First-principles data

Calculations on the RhCaSi(100) surface (space group P4/nmm, #129) (slab thickness = 8.2 Å) with HISS yield a density of states within about 0.2 eV of the Fermi level of 0.300 states/eV per atom.
With DFT (PBEsol), we obtain for a (0001) film of CrPd3Cu3 (about 11 Å thick (on the ordered crystal's own axes), with Mn for the outermost Cr) a density of states within about 0.2 eV of the Fermi level of 0.687 states/eV per atom, a spin polarisation near the Fermi level of 39.86 % and a largest spin moment on one atom of 3.979 μB.
With DFT-LDA, we obtain for Cd2Cs2OSe2 (space group C2/m, #12) a hole mass (harmonic mean over directions) of 0.597 m_e.
Calculations on an Al substitutional on Pt (Al_Pt) (8-fold site) in Zn7AuPt2 (space group P3m1, #156) (substituted fraction x = 1/6) with r2SCAN meta-GGA yield a lattice constant a of 4.297 Å, a lattice constant c of 10.26 Å, a mean distance from the doped site to its 8 nearest neighbours of 2.684 Å and a change in volume per atom of 0.909 %.
Calculations on the LaCa4Sr2(11-20) surface (space group P3m1, #156) (slab thickness = 9.7 Å) with r²SCAN+SOC (remark: doubtful: it includes the strain energy of another functional's geometry) yield a surface energy of 0.50 J/m2.
With HSE06 hybrid DFT, we obtain for BaAs2Te2Se6 (space group P-1, #2) an electron effective mass of 0.70 m_e.
With DFT (PBEsol), we obtain for the Ag2S3(100) surface (space group Fdd2, #43) (slab thickness = 9.0 Å) a surface energy of 0.38 J/m2.
Calculations on a sheet of ZrTe with r2SCAN meta-GGA yield a work function of 3.72 eV.